Computed values

formula & symmetry & system & method & remark & result \\
\hline
beta-gallium sesquioxide & - & vacancy on the gallium sublattice (VGa), Ga site with O coordination number 4 and average bond distance 1.84 Å, supercell moment 2 μB for charge -1, 1 μB for charge -2, metastable atomic arrangement for charge -1 & DFT-r2SCAN & one charge is never the lowest (negative U); such values missed their lab check & effective phonon energy (charge -1, along the -1/-2 configuration coordinate) 30 meV; relaxation energy (charge -2, from the geometry of charge -1) 0.94 eV; Huang Rhys factor (charge -2, from the geometry of charge -1) 20; effective phonon energy (charge -2, along the -1/-2 configuration coordinate) 40 meV; emission width at 0 K (electron capture at charge -1) 0.48 eV \\
one Na atom on free-standing monolayer 1T-ZrS2 with two S vacancies, one in each face and as close as they can be & - & at the transition state for passing through & r2SCAN+rVV10 & - & deformation energy of the sheet 1.98 eV \\
gas-phase reaction Sn(NMe2)4 + HF → SnF(NMe2)3 + HNMe2 & - & - & r2SCAN-D4//PBE0-D3(BJ) & not checked against measurements; the reactants first form a complex; the barrier from the reactants' complex may be much higher & activation enthalpy at 298 K (one step, from separated reactants) -68.4 kJ/mol \\
Mo Σ5 (001) twist GB (bcc) with Si & - & one impurity atom per 0.99 nm² & RPBE & only its sign in r2SCAN was checked against measurements & Rice-Wang change in the work of separation per solute atom (negative if embrittling) (solute left where the cleavage finds it) -0.31 eV \\
zinc blende AlN co-doped with 25% Ca and 25% Si on the cation sites & - & fully relaxed Al$_{24}$Ca$_{12}$Si$_{12}$N$_{48}$ supercell, one special quasi-random structure & r2SCAN+rVV10 & - & effective coordination number of Al 3.7; mean bond length of Al 1.898 Å; effective coordination number of Si 3.7; mean bond length of Si 1.772 Å; effective coordination number of Ca 3.9; mean bond length of Ca 2.246 Å \\
β-Si3N4 & P63/m & S on N's site, in its lowest form at each charge & DFT-r2SCAN & not checked against measurements & relaxation volume (charge -3, Fermi level at the valence band top) 2.9 Å³; relaxation volume (charge -3, Fermi level at the conduction band bottom) -4.0 Å³; slope of the formation energy with tensile biaxial strain in the (001) plane (charge -3, Fermi level at the valence band top) 175 meV/%; slope of the formation energy with tensile strain under uniaxial stress along [100] (charge -3, Fermi level at the valence band top, minimum over orientations) -8 meV/%; slope of the formation energy with tensile strain under uniaxial stress along [100] (charge -3, Fermi level at the valence band top, maximum over orientations) 108 meV/% \\
wz-CoO(0001) with 5.7 bridging OH nm⁻², as a model of the native oxide on cobalt & - & H2O adsorbed on a full inhibitor layer of aniline (bound by aniline + OH* → C6H6N* + H2O; 3.6 per nm²), surface cell area 1.40 nm² & optB88-vdW//r2SCAN+rVV10 & r2SCAN+rVV10 missed its lab check on layers' densities and losses; includes a rearrangement of the surface; this method nearly closes the oxide's gap & molecular adsorption energy (negative if bound) -0.80 eV \\
elementary step TiI4* + AlCl2* → AlCl2I* + TiI3* on Al-terminated Al3Ti(110) & - & - & RPBE//rev-vdW-DF2 & this method puts whole depositions too far uphill & reaction energy (each species adsorbed separately) -0.18 eV \\
elemental silicon-I & - & interstitial nitrogen ($\mathrm{N_{i}}$), charge 0, spin 1/2, about Cs symmetry, nucleus: Si with 4 Si at 2.37 to 2.46 Å, 3.29 Å from the atom with the most spin & PBEsol on HSE06 geometries & the isotropic part lacks core polarization & isotropic ²⁹Si hyperfine coupling a -77.0 MHz; axial ²⁹Si hyperfine coupling b (A∥ = a + 2b) 1.85 MHz \\
bixbyite In2O3 & Ia-3 & interstitial O, in its lowest form at each charge & DFT-HSE06 & the supercell may bias an open shell's anisotropy; not checked against measurements & lowest principal value of the elastic dipole (positive if it expands the crystal) (charge +1, Fermi level at the valence band top) 7.7 eV; middle principal value of the elastic dipole (positive if it expands the crystal) (charge +1, Fermi level at the valence band top) 9.0 eV; highest principal value of the elastic dipole (positive if it expands the crystal) (charge +1, Fermi level at the valence band top) 14.8 eV \\
a-SiO$_2$ (4.1 OH/nm²) & - & reaction O-[C2H6ClSi]* + Hf(NMe2)4 → O-Hf(NMe2)3* + [C2H6ClSi]NMe2 (Hf(NMe2)4 = tetrakis(dimethylamido)hafnium) at a full inhibitor layer of dichlorodimethylsilane (bound by SiMe2Cl2 + H* → SiC2H6Cl* + HCl; 2.8 per nm²), 1.45 nm² surface unit cell, gas-phase pressure of 10 Pa & transition-state theory on ωB97M-V//r2SCAN+rVV10 & not checked against measurements; an unconfirmed saddle; one patch of a glass that a learned potential made; the slab has a lower form; with estimated vibrations & log10 of the net rate per site in s⁻¹, ignoring competing reactions (150 °C) -27.5; log10 of the net rate per site in s⁻¹, ignoring competing reactions (250 °C) -23.3; log10 of the net rate per site in s⁻¹, ignoring competing reactions (350 °C) -20.4 \\
polar o-HfO$_2$ co-doped on the cation sublattice with La (3.12%) and Ta (3.12%) & - & unstressed, a single quasi-random Hf$_{30}$LaTaO$_{64}$ supercell, uniform P reversal in which polar and spacer layers trade places & r2SCAN+rVV10 & another path to the same state is lower & volume per cation site (at the transition state) 35.44 Å³; computed band gap (at the transition state) 4.59 eV \\
polar o-HfO$_2$ with 6.25% of the cations replaced by Sr and 3.12% of the O sites left vacant as compensation & - & fully relaxed Hf$_{30}$Sr$_2$O$_{62}$ supercell, one special quasi-random structure & DFT-PBEsol & not checked against measurements & lattice constant a 5.254 Å; lattice constant b 5.023 Å; lattice constant c 5.093 Å \\
pair of neutral Ru and Rh atoms in vacuum & - & lowest-lying state found, measured from the free-atom dissociation limit & scalar-relativistic LDA & not checked against measurements & interaction energy (0.3 Å apart) 11537.5 eV; interaction energy (0.35 Å apart) 7929.2 eV; interaction energy (0.4 Å apart) 5451.6 eV; interaction energy (0.45 Å apart) 3859.2 eV; interaction energy (0.5 Å apart) 2826.3 eV; interaction energy (0.6 Å apart) 1609.6 eV \\
ordered Sc$_{0.125}$Al$_{0.875}$N & Cm & interstitial nickel ($\mathrm{Ni_{i}}$), ordered alloy, chemical potentials referenced to the elemental phases & r2SCAN with HSE06 band edges & a lower state may be missing; not checked against measurements & formation energy with Fermi level in mid gap 4.13 eV; most stable charge with Fermi level in mid gap 1 e \\
4H-carborundum & P6$_3$mc & scandium-on-silicon substitution (ScSi), 1×10²⁰ cm⁻³ defects of charge -1 on quasi-cubic Si sites of the 4H lattice, ignoring scattering by free carriers & PBEsol (partly with r2SCAN force constants) + T-matrix and Boltzmann transport & the same calculation in r2SCAN missed its lab check on dopants that give free carriers; the defect's scattering is probably a little low; from a small supercell, whose images affect the defect strongly & mean phonon-defect scattering rate (2 THz) 0.36 ns⁻¹; mean phonon-defect scattering rate (3 THz) 2.5 ns⁻¹; mean phonon-defect scattering rate (4 THz) 18 ns⁻¹; mean phonon-defect scattering rate (6 THz) 260 ns⁻¹; mean phonon-defect scattering rate (8 THz) 93 ns⁻¹; mean phonon-defect scattering rate (12 THz) 59 ns⁻¹ \\